DFT results

Ag3PS4 in Pmn21 was studied in a search for surface states (r2SCAN) (remark: may differ on a face or cut of like energy), where its calculated extension of empty surface states into the gap from the conduction band edge equals 0.00 eV, its calculated in-gap extent of occupied surface states above the bulk VBM equals 0.01 eV and its calculated portion of the bandgap spanned by surface states equals 0.01 eV.